First-principles data

cubic Cu (Fm-3m, cubic), adsorbed I* on the (100) facet, unreconstructed vicinal (9 -1 1), [011] step edges, 11.4 Å wide terraces, linear coverage of one I per 7.6 Å of step, step site with Cu neighbours 2 terrace, 1 edge, 2 foot; PBEsol (remark: converged only to about 0.04 eV); change in work function (Φ − Φ_clean) -0.09 eV